DFT results

Within MACE-MPA-0 (machine-learned potential), Ag2S2Se2SiZn [Fmm2, orthorhombic] is found to have a shear modulus (Hill average) of 15.96 GPa, a Young's modulus (Hill average) of 43.41 GPa, a highest zone-centre vibration of the computed cell of 425.5 cm⁻¹, a Poisson's ratio (Hill average) of 0.360, a longitudinal speed of sound in a polycrystal of 3.924 km/s and a transverse speed of sound in a polycrystal of 1.837 km/s. Within optB88-vdW, Hg2O7V2 [C2/m, monoclinic] is found to have a mean electron effective mass of 1.14 m_e.